Simulation summary

According to r2SCAN, Cl on O's site in a stack of monoclinic HfO2(010) between TiN(001) electrodes with 3.7 more O per nm² (10.2 Å from the electrode's outer plane at interface 1, in the monoclinic HfO2, at a site bonded to 3 Hf, 9.4×10¹³ per cm²) (remark: one site in one model; includes a wider rearrangement of the stack; not checked against measurements) has an E_f at the electrode's E_F (Cl2 and O2 molecule references) of 4.56 eV.